rhombohedral Ru$_3$CuGa$_4$ (No. 166) (at 4 GPa) was studied in r²SCAN, where its average volume per atom equals 13.2 A^3/atom.
Within r²SCAN, Mg2Cd3ZnSe6 (P2/m) is found to have an average volume per atom of 22.2 A^3/atom.